DFT results

beta-Ga2O3 [C2/m], Mg on Ga's site, on the 4i site with 6 O neighbours at a mean 2.00 Å / r2SCAN with HSE06 band edges + a polaron self-interaction correction (remark: the host's gap may be too narrow; this method missed its lab check) / E(−/0) - E_VBM 1.28 eV / E_CBM - E(−/0) 2.92 eV; vs experimental value: Ga2O3 (β, C2/m): defect level above the valence band 1.1 eV (single crystal, for Mg, acceptor (0/-), level assumed equal to activation energy, resistivity activation energy), defect level above the valence band 1.05 eV (for Mg, acceptor, peak specific to Mg doping, approximate, PICTS)
vacancy of Te beside a vacancy of Te across the layer in free-standing monolayer 2H-WTe2 / r2SCAN+rVV10 (remark: such values missed their lab check) / E(−/0) - E_VBM 1.16 eV / E_CBM - E(−/0) 0.02 eV / charge-state transition energy E(0/-1) on the absolute vacuum scale -3.72 eV / E(2−/−) - E_VBM 1.65 eV / E_CBM - E(2−/−) -0.48 eV / charge-state transition energy E(-1/-2) on the absolute vacuum scale -3.23 eV
InGaZnO4 [P2/m, No. 10], Li_{Zn}-Sn_{In} pair, chemically ordered cations, lowest-energy relaxed structure in each charge state / HSEsol (remark: the pair may not be bound; not checked against measurements) / E(0/+) - E_VBM 0.12 eV / dε(+1/0)/dP, referenced to the VBM -19 meV/GPa / ∂(E_CBM − ε(+1/0))/∂P 41 meV/GPa
ordered In0.75Al0.25As [P-43m, No. 215], Ti_{i}, alloy with ordered site occupancies / G0W0@r2SCAN + r2SCAN+rVV10 relaxation energies (remark: a lower state may be missing; spin-orbit coupling matters here, and is left out; less sure for a partly filled d or f shell; a charge may not be stable; an unsure finite-size correction; not converged with the cell's size; not checked against measurements) / E(3+/4+) - E_VBM 0.22 eV
molybdenum interstitial in amorphous Zn2SiO4, average of the lowest-energy sites of the cells / r2SCAN+rVV10 on r2SCAN geometries (remark: not checked against measurements; a learned potential made the glass; charge or spin leaves the guest in some cells; an electronic state is unsure) / E(0/+) - E_VBM 2.55 eV
B-Nb2O5, Mo_{Nb} / HSE06 (remark: less sure for a partly filled d or f shell; the host's gap is unsure) / E(0/+) - E_VBM 2.93 eV / E_CBM - E(0/+) 1.24 eV
ferroelectric orthorhombic HfO2, C_{O}-F_{O} pair, minimum-energy configuration at every charge state / HSE06 (remark: its two charges lie on unlike sites or axes; not checked against measurements) / E(−/+) - E_VBM 2.92 eV / dε(+1/-1)/dP, referenced to the VBM 0 meV/GPa / ∂(E_CBM − ε(+1/-1))/∂P 8 meV/GPa
B-Ta2O5, Zr_{Ta} / r2SCAN with HSE06 band edges + a polaron self-interaction correction (remark: less sure for a partly filled d or f shell; a charge may not be stable; the host's gap is unsure; this method missed its lab check) / E(0/+) - E_VBM 0.80 eV / E_CBM - E(0/+) 3.94 eV / E(−/0) - E_VBM 0.82 eV / E_CBM - E(−/0) 3.92 eV
zincblende InP [F-43m, No. 216], Si_{i} / HSE06 (remark: a lower state may be missing; the guest may have taken a host atom's site; this method missed its lab check) / E(0/2+) - E_VBM 1.29 eV / E_CBM - E(0/2+) 0.13 eV
theta-Al2O3, V_{Al}, minimum-energy configuration at every charge state / HSE06 (remark: not checked against measurements) / E(2−/−) - E_VBM 1.85 eV / dε(-1/-2)/dP, referenced to the VBM 7 meV/GPa / ∂(E_CBM − ε(-1/-2))/∂P 39 meV/GPa
alpha-GeSe [Pnma], Ti on Ge's site / G0W0@r2SCAN + r2SCAN+rVV10 relaxation energies (remark: less sure for a partly filled d or f shell; a charge may not be stable; not converged with the cell's size; not checked against measurements) / E(+/2+) - E_VBM 0.30 eV
P_Mo in free-standing monolayer 2H-MoTe2 / dielectric-dependent range-separated hybrid r2SCAN (remark: the defect holds the carrier little better than the perfect sheet does; such values missed their lab check) / E(2−/−) - E_VBM 2.07 eV / E_CBM - E(2−/−) -0.16 eV / charge-state transition energy E(-1/-2) on the absolute vacuum scale -3.33 eV